| formula | symmetry | method | result |
|---|---|---|---|
| La2WO6 | P2_1/c | r2SCAN meta-GGA | C44 50.6 GPa; C55 33.5 GPa; C66 45.6 GPa; C15 -5.6 GPa; C25 -3.8 GPa; C35 -0.8 GPa |
| LaRhIrGe2 | P4/nmm | r2SCAN meta-GGA | C11 212 GPa; C12 110 GPa; C13 126 GPa; C33 209 GPa; C44 60.5 GPa; C66 44.4 GPa |
| C2H10F10N2Np2 | C2/c | r²SCAN+rVV10 | C11 75.3 GPa; C12 45.3 GPa; C13 29.8 GPa; C22 109 GPa; C23 48.7 GPa; C33 156 GPa |
| HoCuSi | P63/mmc | r2SCAN meta-GGA | C11 227 GPa; C12 59.5 GPa; C13 72.5 GPa; C33 116 GPa; C44 65.9 GPa |
| Ca2PtSn3 | Cm | r2SCAN meta-GGA | C11 102 GPa; C12 45.2 GPa; C13 34.2 GPa; C22 102 GPa; C23 55.6 GPa; C33 83.0 GPa |
| In2TaF8 | P-1 | r²SCAN+rVV10 | C45 0.1 GPa; C46 -0.7 GPa; C56 -0.9 GPa |
| Zr2Pd3Au4 | C2/m | r2SCAN meta-GGA | C44 62.6 GPa; C55 45.7 GPa; C66 76.6 GPa; C15 15.5 GPa; C25 -3.5 GPa; C35 -10.6 GPa |
| C4H8Cl2CuN2O4 | C2/c | r²SCAN+rVV10 | C46 -3.9 GPa |